crystal	system	theory	remark	result
a-Sc2O3	one Kr atom, at one cell's lowest site, centred 0.8 Å from the nearest atom of the undisturbed glass, closest contact Kr to O 2.69 Å, at rest	r²SCAN+rVV10	a learned potential made the glass; bonds of the glass change	guest harm. vib. freq. (highest, glass fixed) 200 1/cm; 2nd highest harmonic eigenfrequency of the guest with the glass immobilised 150 1/cm; ω_harm of the guest (3rd highest mode, fixed host) 120 1/cm
a-ZnSnO3	one H2 molecule, at one cell's lowest site, centred 2.32 Å from the nearest atom of the undisturbed glass, closest contact H to O 2.23 Å, at rest	r²SCAN+rVV10	a learned potential made the glass; for the intact gas, which may also react with the glass	guest harm. vib. freq. (highest, glass fixed) 4270 1/cm; 2nd highest harmonic eigenfrequency of the guest with the glass immobilised 800 1/cm; ω_harm of the guest (3rd highest mode, fixed host) 640 1/cm; 4th highest harmonic frequency from the guest-only partial Hessian 530 1/cm; 5th highest harmonic frequency from the guest-only partial Hessian 340 1/cm; 6th highest harmonic frequency from the guest-only partial Hessian 170 1/cm
amorphous TiSi2O6	one Cl2 molecule, at one cell's bottleneck, in a ring of 7 Si and 7 O atoms, centred 1.69 Å from the nearest atom of the undisturbed glass, closest contact Cl to O 2.75 Å, at the transition state	r²SCAN+rVV10	a learned potential made the glass; for the intact gas, which may also react with the glass	guest harm. vib. freq. (highest, glass fixed) 520 1/cm; 2nd highest harmonic eigenfrequency of the guest with the glass immobilised 240 1/cm; ω_harm of the guest (3rd highest mode, fixed host) 210 1/cm; 4th highest harmonic frequency from the guest-only partial Hessian 200 1/cm; 5th highest harmonic frequency from the guest-only partial Hessian 180 1/cm
a-LaAlO3	one H2 molecule, at one cell's bottleneck, in a ring of 2 Al, 2 La and 4 O atoms, centred 1.79 Å from the nearest atom of the undisturbed glass, closest contact H to O 1.81 Å, at the transition state	r²SCAN+rVV10	a learned potential made the glass; for the intact gas, which may also react with the glass	guest harm. vib. freq. (highest, glass fixed) 4200 1/cm; 2nd highest harmonic eigenfrequency of the guest with the glass immobilised 930 1/cm; ω_harm of the guest (3rd highest mode, fixed host) 820 1/cm; 4th highest harmonic frequency from the guest-only partial Hessian 760 1/cm; 5th highest harmonic frequency from the guest-only partial Hessian 530 1/cm
a-Ta2O5	one triplet O2 molecule, at one cell's lowest site, centred 2.45 Å from the nearest atom of the undisturbed glass, closest contact O to O 2.60 Å, at rest	r²SCAN+rVV10	a learned potential made the glass; the search can miss sites where the gas takes an electron or reacts	guest harm. vib. freq. (highest, glass fixed) 1620 1/cm; 2nd highest harmonic eigenfrequency of the guest with the glass immobilised 230 1/cm; ω_harm of the guest (3rd highest mode, fixed host) 150 1/cm; 4th highest harmonic frequency from the guest-only partial Hessian 140 1/cm; 5th highest harmonic frequency from the guest-only partial Hessian 130 1/cm; 6th highest harmonic frequency from the guest-only partial Hessian 100 1/cm